[r²SCAN-D4//ωB97X-D3(BJ)] gaseous FeCpCl, name: chloro(cyclopentadienyl)iron (remark: not checked against measurements; a ground state's spin is unsure): adiabatic ionization energy = 8.03 eV
[r²SCAN-D4//ωB97X-D3(BJ)] gaseous YCl3(C2H4), name: trichloro(ethylene)yttrium (remark: not checked against measurements; DFT may falsely share the charge between the ion's pieces): adiabatic ionization energy (AIE) with the cation as a loose complex of fragments = 9.70 eV
[PBE0-D3(BJ)//ωB97X-D3(BJ)] gaseous [MgBr2]2, name: magnesium dibromide dimer (remark: not checked against measurements): adiabatic ionization energy = 9.47 eV, vertical EA = 0.77 eV, adiabatic electron affinity (anion optimises to a rearranged structure) = 1.91 eV, vertical detachment energy of the rearranged anion = 2.81 eV
[B2GP-PLYP-D3(BJ)//ωB97X-D3(BJ)] gaseous WO2(OMe)2, name: dimethoxodioxotungsten (remark: not checked against measurements): adiabatic ionization energy = 10.15 eV, AEA = 0.66 eV, first VDE of the corresponding monoanion = 1.86 eV
[B2GP-PLYP-D3(BJ)//ωB97X-D3(BJ)] gaseous Co(CO)3, name: tricarbonylcobalt (remark: this method's mean absolute error is over its lab check's limit; spin-contaminated): adiabatic ionization energy = 6.99 eV
[ωB97M-V//ωB97X-D3(BJ)] gaseous LaEt2, name: diethyllanthanum (remark: not checked against measurements): adiabatic ionization energy = 4.55 eV
[ωB97M-V//ωB97X-D3(BJ)] gaseous InCl2(thf), name: dichloro(tetrahydrofuran)indium (remark: not checked against measurements): adiabatic ionization energy = 6.72 eV
[PBE0-D3(BJ)//ωB97X-D3(BJ)] gaseous AsCl2(NEtMe), name: dichloro(ethylmethylamino)arsine (remark: not checked against measurements; the ion is at best metastable): adiabatic ionization energy = 8.17 eV